Calculated properties

Task: estimate the HSE06 result for SrO2 in Immm (on the lattice of CaO2).
Answer: calculated smallest direct gap 4.486 eV

Q: What does PBEsol give for Al$_{3}$GaBAs$_{5}$ in R3m (biaxial ε$_{∥}$ = -2.25%, (0001) plane)?
A: The energy relative to the unstrained cell is 11.28 meV/atom and the mean in-plane stress, positive in tension is -3.957 GPa.